Simulation summary

With transition-state theory on r2SCAN+rVV10, we obtain for the reaction HfCl4 → HfCl3* + Cl* at a full inhibitor layer of acetylacetone (enol) (bound by Hacac → C5H7O2* + H*; 2.6 per nm²), less one molecule per cell, on bare C54-TiSi2(001) (1.57 nm² cell, gas at 10 Pa) (remark: not checked against measurements; from a constrained structure, not a true saddle; the slab has a lower form; with estimated vibrations) an activation energy of the reaction from the adsorbed state, from the local Arrhenius slope at 250 °C of 0.39 eV, a log10 of the first-order pre-exponential factor for reaction of the adsorbed species in s⁻¹ at 250 °C of 13.1, a lg(k/s⁻¹) for the reaction starting from the adsorbed state, 250 °C of 9.4, a log k_b (base 10, backward reaction, s⁻¹) at 250 °C of 11.9 and a log10 of the forward rate per site in s⁻¹ at 250 °C, ignoring the reverse reaction of 4.1. With PBEsol on r2SCAN+rVV10 geometries, we obtain for a free-standing (111) film of 2 cation layers cut from cubic P-43m HfO2 (bare) (remark: not checked against measurements) a bulk energy difference ΔE, parent phase minus monoclinic (P21/c) phase of 155.8 meV per cation. With RPBE//rev-vdW-DF2, we obtain for the reaction CH3CH2CH2CH3* → CH3CH2CH2CH2* + H* on Al-terminated RuAl(100) a transition-state energy referenced to the vapor-phase reactant of 1.89 eV. Calculations on La-doped wurtzite Al₀.₇₅Sc₀.₂₅N with La on 8.33% of cation sites ((0001) film, ε_xx = ε_yy = -2%, single SQS cell (Al₃₂Sc₁₂La₄N₄₈)) with DFT (r2SCAN) (remark: the same calculation in r2SCAN+rVV10 missed its lab check) yield an ion-clamped dielectric constant perpendicular to c of 5.25 and a high-frequency dielectric constant parallel to the c axis of 5.39.